Simulation summary

With r2SCAN-D4, we obtain for Mg(fluoropyrazine)[Pt(CN)4] at +0.9% strain a SO₂ binding energy of 67.3 kJ/mol, a CO₂ binding energy of 38.8 kJ/mol, a volumetric mass density of 1.73 g/cc and a largest free sphere diameter of 4.1 Å.
Calculations on {Ni(apz)[Pd(CN)₄]} (apz = aminopyrazine) with an applied strain of −1.5% with the DFT code (rVV10) yield a SO₂ binding energy of 76.0 kJ/mol, a CO₂ binding energy of 47.2 kJ/mol, a largest free sphere diameter of 3.8 Å and a void fraction of 47.4 %.